First-principles data

- BaSr₅SSe₃Te₂ [Cm]: vdW-DF-C09 (remark: doubtful) electron band mass 0.36 m0
- Ba₃LaY₃O₉ [R3]: r2SCAN+D3(BJ) electron band mass 0.48 m0
- Si₂STeSe₂ [Cm]: rVV10 electron band mass 0.56 m0
- Al5As3Sb2 [I-4m2]: r²SCAN electron band mass 0.31 m0
- HSbS2 [C2/m]: PBEsol+D3(BJ) electron band mass 0.35 m0
- PbCd₂Te₃ [Cc]: HISS+SOC electron band mass 0.68 m0
- Ag₂AuTeSe₃Br [Cm]: TASK electron band mass 0.16 m0
- Sr2AuP [Fm-3m]: GGA-PBEsol electron band mass 0.13 m0
- LiZrRhSn [F4̄3m]: BEEF-vdW electron band mass 2.55 m0
- SrCa₅P₃At₃ [Cm]: r²SCAN (remark: doubtful) electron band mass 0.49 m0
- TlAlPAs [R3m]: HSE06 electron band mass 0.05 m0
- KGaTe2 [I4/mcm]: SCAN electron band mass 0.30 m0